1. wurtzite gallium nitride, antimony at the gallium position, total magnetization (μB): 0 for q = +2, 1 for q = +1: HISS (remark: such values missed their lab check) vertical optical transition energy for electron ionization at q = +1 1.97 eV, vertical emission energy for radiative capture of a hole by the defect in charge state +1 2.08 eV
2. beta-gallium(III) oxide [C2/m], oxygen vacancy, oxygen site having 4 gallium neighbours, mean distance 2.01 Å, excess of spin-up over spin-down worth 0 μB at charge +2 and 1 μB at charge +1, charge +1 relaxed to a metastable form: DFT-HSE06 (remark: one charge is never the lowest (negative U); such energies were too low in their lab check) vertical optical transition energy for electron ionization at q = +1 1.35 eV
3. baddeleyite (zirconium dioxide), oxygen vacancy, O sublattice position coordinated by 4 Zr atoms, mean separation 2.21 Å, total spin magnetization 0 μB (charge state 0), 1 μB (charge state -1): DFT-HSE06 (remark: such energies were too low in their lab check) vertical optical transition energy for electron ionization at q = -1 0.99 eV
4. beta-silicon nitride [P63/m], rhenium at the silicon position, total magnetization (μB): 2 for q = -5, 1 for q = -6: DFT-HSE06 (remark: an unsure charge correction; such energies were too low in their lab check) vertical optical transition energy for electron ionization at q = -6 0.97 eV, vertical emission energy for radiative capture of a hole by the defect in charge state -6 4.79 eV
5. disilicon dinitride oxide (Si2N2O) [Cmc21], silicon vacancy, total spin moment of 0 μB in the -2 charge state and 1 μB in the -3 charge state, with a metastable structure in the -3 charge state: DD-r2SCAN (remark: a lower electronic state was found; such values missed their lab check) vertical optical transition energy for electron ionization at q = -3 6.29 eV, vertical emission energy for radiative capture of a hole by the defect in charge state -3 1.76 eV
6. monoclinic hafnia, interstitial nitrogen, total magnetization (μB): 0 for q = +3, 1 for q = +2: DFT-r2SCAN (remark: a lower electronic state was found; the host also self-traps holes; such energies were too low in their lab check) vertical optical transition energy for hole ionization at q = +3 1.44 eV
7. IGZO (InGaZnO4) [P2/m], magnesium at the zinc position next to an oxygen vacancy, cation-ordered model, O sublattice site surrounded by 3 In + 1 Zn at 2.12 Å on average, spin moment 1 μB at charge +1 and 0 μB at charge 0, higher-energy local minimum at charge 0: HISS (remark: one charge is never the lowest (negative U); the pair isn't bound at some charges; such values missed their lab check) vertical optical transition energy for electron ionization at q = 0 1.92 eV, vertical emission energy for radiative capture of a hole by the defect in charge state 0 2.12 eV
8. 4H-SiC [P63mc], interstitial Si, net spin 1 μB at charge -1 and 0 μB at charge -2: DFT-r2SCAN (remark: one charge is never the lowest (negative U); such energies were too low in their lab check) vertical optical transition energy for electron ionization at q = -2 0.58 eV, vertical emission energy for radiative capture of a hole by the defect in charge state -2 2.03 eV
9. alpha-quartz SiO2 [P3221], S on O's site next to a vacancy of O, net spin 1 μB at charge -1 and 0 μB at charge -2, in a metastable form at charge -1: DD-r2SCAN (remark: the same atoms are lower as another defect; it has rearranged away from the named sites; such values missed their lab check) vertical optical transition energy for electron ionization at q = -2 4.96 eV, vertical emission energy for radiative capture of a hole by the defect in charge state -2 5.62 eV